First-principles data

Task: estimate the RPBE ΔSCF on r²SCAN+rVV10 geometries result for a surface Pt atom (bonded to 9 Pt, and to Cl of the adsorbate; level with the adsorbate-free surface's top heavy atom; one of 3 alike) beside the adsorbed product of the step TiCl4 → TiCl3* + Cl* on adsorbate-free Pt (111) facet (coverage 0.94 per nm²) (remark: its lab check passed, but had no case like this; the program warned about the relaxation's electronic state; the product may have lower forms).
Answer: Pt 4f7/2 binding energy (referenced to the Fermi level, calibrated to one measured line) 70.91 eV and Pt 4f7/2 binding energy shift relative to the substrate peak -0.15 eV